Computed values

(-111)-oriented monoclinic HfO2 after surface hydroxylation (2.3 × 10¹⁴ terminal and 2.3 × 10¹⁴ bridging OH groups/cm²), surface Hf atom (bonded to 6 O, and to C of the adsorbate; 1.5 Å below the adsorbate-free surface's top heavy atom) beside intact adsorbed 1,3-dimethylimidazol-2-ylidene, at a coverage of 0.76/nm²
functional: HSE06 ΔSCF on r²SCAN+rVV10 geometries
remark: its lab check passed, but had no case like this; its calibration, in a metal, may not carry over; less sure for a transition metal in a compound
Hf 4f7/2 XPS peak position on a binding-energy scale zeroed at the adsorbate-free surface's vacuum level and calibrated with one measured line: 21.43 eV